DFT results

Calculations on an N atom (bonded to 2 H and C, and to Ir of the surface) of intact adsorbed aniline on Ir(111), with a quarter layer of O in fcc hollows (2×2) (coverage 0.98 per nm²) with RPBE ΔSCF on r2SCAN+rVV10 geometries (remark: not checked against measurements; a bond of the surface opens) yield a core-level N 1s binding-energy shift (relative to N bonded to 2 H and C in gaseous aniline, after adding the adsorbate-free surface's work function) of 0.60 eV.
Calculations on the etch step (*Si)SiCl3 → *SiCl + SiCl2(g) (SiCl2 leaving) on (111) surface of silicon with one H atop every top-layer Si atom (surface unit cell of 1.15 nm²) with transition-state theory on ωB97M-V//r2SCAN+rVV10 with a CCSD(T) cluster correction (remark: r2SCAN+rVV10 missed its lab check on barriers) yield a log10[k(25 °C)/s⁻¹] for crossing the barrier of -21.3, a log10[k(250 °C)/s⁻¹] for crossing the barrier of -6.5 and a log10[k(600 °C)/s⁻¹] for crossing the barrier of 1.4.
Calculations on an C atom in an interstitial site of the asymmetric 86° (8 9̄ 1 5)/(4 3̄ 1̄ 1̄5) GB in hcp Ru (rank 26 among 84 sites, lowest MLIP energy first, solute density 0.97 nm⁻²) with r2SCAN yield a d_min(C-Ru) of 1.97 Å, a Q_Bader of solute C of -0.80 e and a Voronoi volume of the carbon solute atom of 9.9 Å3.
Calculations on a substitutional In dopant in C (carbon) (Fd3̄m) (net charge -1 per defect, number density 1 x 10^20/cm^3, scattering by free charge carriers excluded) with HSE06 (partly with r2SCAN force constants) + T-matrix and Boltzmann transport (remark: the same calculation in r2SCAN missed its lab check on dopants that give free carriers; from a small supercell, whose images affect the defect strongly) yield a mean phonon-defect scattering rate at 4 THz (mass perturbation only) of 5.2 ns⁻¹, a mean phonon-defect scattering rate at 6 THz (mass perturbation only) of 81 ns⁻¹, a mean phonon-defect scattering rate at 8 THz (mass perturbation only) of 940 ns⁻¹, a mean phonon-defect scattering rate at 12 THz (mass perturbation only) of 120 ns⁻¹, a mean phonon-defect scattering rate at 16 THz (mass perturbation only) of 62 ns⁻¹ and a mean phonon-defect scattering rate at 24 THz (mass perturbation only) of 75 ns⁻¹.
Calculations on the gas-phase dissociative ionization e⁻ + Ti(MeCp)F3 → Ti(MeCp)F2 + F⁺ + 2 e⁻ with B2GP-PLYP-D3(BJ)//ωB97X-D3(BJ) (remark: not checked against measurements) yield a thermochemical threshold at 0 K of 22.80 eV.
With ωB97M-V//ωB97X-D3(BJ), we obtain for the gas-phase dissociative ionization e⁻ + SiF3(OtBu) → SiF3⁺ + OtBu + 2 e⁻ (remark: not checked against measurements) a thermochemical threshold at 0 K of 14.55 eV.
Calculations on tricarbonyl(cycloheptatriene)molybdenum adsorbed on a full inhibitor layer of trimethoxy(propyl)silane (bound by Si(nPr)(OMe)3 → SiC5H13O2* + CH2O* + ½ H2; 2.0 per nm²), less one molecule per cell, on pristine W(110) (1.48 nm² surface unit cell) with transition-state theory on optB88-vdW//r2SCAN+rVV10 (remark: not checked against measurements; the adsorbed molecule has taken so much charge that it has all but reacted; the reference layer relaxed to a lower form; with estimated vibrations) yield an Arrhenius Ea for molecular desorption at 250 °C of 5.02 eV, a log10 of the rate coefficient for molecular desorption in s⁻¹ at 150 °C of -38.2, a log10 of the rate coefficient for molecular desorption in s⁻¹ at 250 °C of -26.7 and a log10 of the rate coefficient for molecular desorption in s⁻¹ at 350 °C of -19.0.
Calculations on the reaction 2 Ni(tmeda)Cl2(g) + SiH4(g) → Ni2Si(s) + 2 tmeda(g) + 4 HCl(g) (tmeda: tetramethylethylenediamine) with ωB97M(2) with measured sublimation enthalpies and rev-vdW-DF2's formation energy of the solid (remark: the same calculation in ωB97M-V missed its lab check) yield a ΔH_rxn(298 K) of 1.09 eV.
With r2SCAN + Boltzmann transport with a constant relaxation time, we obtain for BaTl₄ (C2/m) (r²SCAN geometry, b < c < a setting) (remark: this method missed its lab check on Hall coefficients for a constant mean free path) an orientationally averaged weak-field ordinary Hall coefficient at 295 K of 2.57 ×10⁻¹⁰ m³/C.
With r2SCAN+rVV10, we obtain for a 4-layer stack of WS2 in AbA BcB AbA BcB stacking (sites lettered from the bottom, anions in capitals, in an applied vertical field D/ε0, positive upward, atoms held fixed, steps are vacuum above minus below, without the applied field's own drop) (remark: not checked against measurements) a potential step under an external out-of-plane electric field of -2 V/nm of -4129.4 mV, a potential step under an external out-of-plane electric field of -1 V/nm of -2094.5 mV, a potential step under an external out-of-plane electric field of -0.4 V/nm of -869.7 mV, a potential step under an external out-of-plane electric field of 0 V/nm of -53.1 mV, a potential step under an external out-of-plane electric field of 0.4 V/nm of 763.5 mV and a potential step under an external out-of-plane electric field of 1 V/nm of 1988.2 mV.
Calculations on SiGe (F-43m) with 6.25% of the Si atoms replaced by P (1.5×10²¹ cm⁻³) (atomically ordered alloy, neutral dopants on a regular lattice, r2SCAN cell of the dopant-free crystal, SOC off) with HSE06 on r2SCAN geometries (remark: not checked against measurements) yield a n/ND of 1 and a theoretical EC − EV of the undoped host of 1.091 eV.
Calculations on a P4mm PbTiO₃(001) slab between two RuO₂-terminated SrRuO₃(001) electrodes held at the same potential (17 cation planes thick, ending in PbO, cubic perovskite SrRuO3 strained to fit the film, abrupt single-domain model, with Sr in place of all the outermost cations at its top interface, polarized away from the top interface) with PBEsol on r2SCAN+rVV10 geometries (remark: not checked against measurements; sensitive to spin; a band edge is near the Fermi level in r2SCAN+rVV10, so carriers may spill into the film) yield an E⊥ in the film (normal to the film plane, negative if opposing P) of -4.1 MV/cm.